First-principles data

optB88-vdW run on V3Ta2Al (P4/mmm) (remark: doubtful: it includes the strain energy of another functional's geometry) finished: formation energy = -0.07 eV/atom
AK13 run on In2YbO4 (C2/m) finished: hole mass (harmonic mean over directions) = 2.241 m_e
DFT-PBEsol run on LaY3Ge2Mo2O16 (C2) finished: volume = 12.1 Å³/atom
PET-OMAD-S+D3(BJ) (machine-learned potential) run on C16H24Cl2N2O4 (P-1), under biaxial strain of +2% in the (001) plane, other dimensions fixed finished: energy relative to the unstrained cell = 0.534 meV/atom, mean in-plane stress, positive in tension = 0.490 GPa
DFT-HSE06 run on SrSbVO5 (P-1), (100) in-plane biaxial strain of -3% finished: calculated smallest direct gap = 3.580 eV, energy relative to the unstrained cell = 6.627 meV/atom, mean in-plane stress, positive in tension = -2.028 GPa
TPSS run on MnCoPtAl (F-43m), +1% biaxial strain in the (110) plane finished: calculated band gap = 0.00 eV
PET-OMat-S (machine-learned potential) run on Al2SSe2 (Cc) finished: volume = 25.2 Å³/atom
rev-vdW-DF2 run on GaTi2C (R3m) finished: calculated band gap = 0.00 eV